Computed values

[r2SCAN] orthorhombic NbPt3(100) slab (Pmmn, no. 59), NbPt3-terminated, with NbPt3 beneath: WF = 5.0 eV
[r2SCAN] Mn3As (Cmcm), (110) surface, ending in Mn over As: WF = 3.9 eV
[r2SCAN] Ca3Zn4Si4 (Immm), (001) surface, ending in Ca over Si: WF = 2.3 eV
[r2SCAN] tetragonal Sr2Zn4Ga3Sn(100) slab (P-4m2, no. 115), SrZn2GaSn-terminated, with SrZn2Ga2 beneath: WF = 3.8 eV
[r2SCAN+rVV10] rhombohedral InSb2Te4(0001) slab (R-3m, no. 166), Te-terminated, with Sb beneath: WF = 4.7 eV
[r2SCAN] cubic Ba2CaRuO6(100) slab (Fm-3m, no. 225), CaRuO4-terminated, with O beneath: WF = 4.5 eV
[r2SCAN+rVV10] monoclinic Bi4InS7(001) slab (Cm, no. 8), S-terminated, with Bi beneath: WF = 4.0 eV
[r2SCAN] orthorhombic Y6Ag5Au(001) slab (Cmmm, no. 65), Ag2Au-terminated, with 3 Y beneath: WF = 4.1 eV
[r2SCAN] tetragonal Sc2Mg2Ag(001) slab (I4/mmm, no. 139), Mg-terminated, with Sc beneath: WF = 3.2 eV
[r2SCAN] tetragonal TmMn12(101) slab (I-4m2, no. 119), terminated by half a plane of Mn, with Mn and 2 Mn beneath: WF = 4.2 eV
[r2SCAN] monoclinic Sr2LuIrO6(001) slab (P21/c, no. 14), O-terminated, with 2 Sr beneath: WF = 2.8 eV
[r2SCAN] cubic Au2MnAl(110) slab (Fm-3m, no. 225), Au2MnAl-terminated, with Au2MnAl beneath: WF = 4.5 eV
[r2SCAN] monoclinic LaMg2Ni2(100) slab (C2/m, no. 12), Mg-terminated, with Ni beneath: WF = 3.4 eV
[r2SCAN] orthorhombic CaPtP(001) slab (Pmc21, no. 26), terminated by half a plane of Ca, with Ca and P beneath: WF = 2.4 eV
[r2SCAN] TbIrIn (P-62m), (11-21) surface, ending in 2 Ir over 2 Tb: WF = 3.7 eV
[r2SCAN] monoclinic Y2IrSi2(001) slab (C2/m, no. 12), Y-terminated, with Si beneath: WF = 3.0 eV
[r2SCAN] Fe5Si (P-3m1), (0001) surface, ending in Si over Fe: WF = 4.9 eV
[r2SCAN+rVV10] tetragonal La2Pd2Bi(110) slab (P4/mbm, no. 127), terminated by half a plane of Bi, with La beneath: WF = 3.8 eV
[r2SCAN+rVV10] orthorhombic La5RuTe2(110) slab (Pbam, no. 55), terminated by half a plane of Te, with La beneath: WF = 2.9 eV
[r2SCAN] tetragonal CaBiCr2O8(101) slab (I-4m2, no. 119), Ca-terminated, with 2 O beneath: WF = 3.4 eV
[r2SCAN] Mn3Co3Ga2 (Pmmm), (100) surface, ending in MnCoGa2 over Mn2Co2: WF = 4.6 eV
[r2SCAN] monoclinic Gd2Mo2C3(001) slab (C2/m, no. 12), Mo-terminated, with C beneath: WF = 3.9 eV
[r2SCAN+rVV10] Sc3Te4 (C2/m), (001) surface, ending in Te over Sc: WF = 4.4 eV
[r2SCAN] rhombohedral zinc germanium arsenide (ZnGeAs2) (R3m, no. 160), (0001) facet, Zn-terminated, with As beneath: WF = 3.4 eV